Crystal & Space group & Case & Method & Remark & Result & measured \\
\hline
cubic zinc telluride & - & (001) plane strained biaxially by +0.5% & DFT-PBEsol & - & electron effective mass 0.08 m0 & unstrained ZnTe (F-43m): electron mass 0.124 m_e \\
ordered Sc$_{0.5}$Al$_{0.5}$N & R3m & ε_[1$\bar{1}$00] = -0.8%, uniaxial & DFT-PBEsol & doubtful & hole effective mass (harmonic mean over directions) 2.169 m0 & - \\